{"formula": "BN", "sg": "No. 216", "case": "Ti-for-B substitution (Ti(B)), charge -1, spin 1, about Td symmetry", "xc": "DFT-HSE06", "net spin on all the B atoms [electrons]": 0.18, "net spin on all the N atoms [electrons]": 0.24, "net spin on all the Ti atoms [electrons]": 1.58}